{"formula": "α-O", "case": "at a pressure of 4.5 GPa", "xc": "HSE06+D3", "calculated band gap [eV]": 3.36}
{"formula": "La2AgZn3", "sg": "No. 187", "xc": "PBEsol", "remark": "without LO-TO splitting", "ω_max(Γ) [cm⁻¹]": 169}